Q: What does r2SCAN+rVV10 give for one HF molecule on free-standing monolayer 1H-WS2 with two S vacancies, one in each face and as close as they can be (dissociated and chemisorbed) (remark: one such state, which may not be the lowest)?
A: The max. atomic displacement (sheet) is 0.22 Å and the total spin moment M<sub>s</sub> is 0.00 μB.

Q: What does r2SCAN+rVV10 give for one CH4 molecule on free-standing pristine hexagonal bilayer SiO2 (in its well within the opening)?
A: The max. atomic displacement (sheet) is 0.10 Å and the total spin moment M<sub>s</sub> is 0.00 μB.

Q: What does r2SCAN+rVV10 give for a single CH<sub>4</sub> molecule on freestanding graphene with a pore formed by removing two fused rings (ten carbons) and capping each of the 8 edge atoms with one H (in the van der Waals well)?
A: The max. atomic displacement (sheet) is 0.21 Å and the total spin moment M<sub>s</sub> is 0.00 μB.

Q: What does r2SCAN+rVV10 give for one He atom on free-standing monolayer h-BN with a triangular nine-atom hole (six B and three N) whose 9 rim atoms each carry one H (saddle-point configuration for penetration)?
A: The max. atomic displacement (sheet) is 0.08 Å, the distortion energy of the sheet is 0.01 eV and the total spin moment M<sub>s</sub> is 0.00 μB.

Q: What does r2SCAN+rVV10 give for one Ar atom on free-standing monolayer 1H-MoS2 with one Mo vacancy (at the transition state for passing through)?
A: The max. atomic displacement (sheet) is 0.43 Å, the distortion energy of the sheet is 1.72 eV and the total spin moment M<sub>s</sub> is 0.00 μB.

Task: estimate the r2SCAN+rVV10 result for one H2O molecule on free-standing monolayer h-BN with a divacancy (dissociated and chemisorbed) (remark: bonds of the sheet break open; one such state, which may not be the lowest).
Answer: max. atomic displacement (sheet) 0.66 Å and total spin moment M<sub>s</sub> 0.00 μB